Computed values

## N₂H₄(ads) → 2 NH₂(ads) on Rh(211) with 5.6 preadsorbed Cl atoms per nm², A = 1.07 nm²
RPBE//rev-vdW-DF2 results
remark: any barrier to entering the layer is left out
transition-state energy referenced to the vapor-phase reactant: -0.11 eV

## fragmentation of adsorbed SiCl₄ into adsorbed SiCl₃ and one chlorine adatom on the Si-terminated (112) face of tetragonal WSi₂ with silicon predeposited at an areal density of 14.5 atoms/nm², A = 1.24 nm²
rev-vdW-DF2 results
remark: this method missed its lab check on clean surfaces' barriers; the search may have missed a lower arrangement of the layer; the saddle is mainly another motion than the bond's breaking
transition-state energy referenced to the vapor-phase reactant: 0.00 eV